Computed values

* orthorhombic LaIrRh (Imma, No. 74): PBEsol volume 18.4 Å³ per atom
* triclinic Sc2SnSi3O11 (P1, No. 1): SevenNet-l3i5+D3(BJ) (machine-learned potential) shear modulus (Hill average) 26.19 GPa, Young's modulus (Hill average) 65.81 GPa, Poisson's ratio (Hill average) 0.256
* orthorhombic LaSe2 (lanthanum diselenide) (Immm, No. 71), biaxial ε∥ = +2.25%, (010) plane: PBEsol energy relative to the unstrained cell 7.134 meV/atom, mean in-plane stress, positive in tension 1.736 GPa
* hexagonal NaCaAt3 (P6_3/mmc, No. 194): HSE06 calculated smallest direct gap 2.456 eV